Sr3Al2O6 (I4/mmm, no. 139), (100) biaxial strain, ε = +1.2% by DFT (r2SCAN) → conduction-band effective mass 0.60 mₑ
KPbCoH6 (Cm, no. 8) by r2SCANh → theoretical direct band gap 2.864 eV
Sc6SiC2I6 (C2/m, no. 12) by r2SCAN+D3(BJ) → cell volume per atom 24.8 Å^3/atom
Mg2Zn3STe4 (R3m, no. 160) by DFT (PBEsol) → ΔHf -0.57 eV per atom
CIP (Pmmn, no. 59) by rVV10 → theoretical direct band gap 2.921 eV
AgAlSnSe4 (I-4, no. 82) by DFT (r2SCAN) → conduction-band effective mass 0.20 mₑ
In4CuO7 (C2/m, no. 12) by DFT (LDA) (remark: doubtful: it includes the strain energy of another functional's geometry) → ΔHf -1.46 eV per atom
Ga2S2Se (R-3m, no. 166) by DFT (r2SCAN) (remark: doubtful: it includes the strain energy of another functional's geometry) → ΔHf -0.60 eV per atom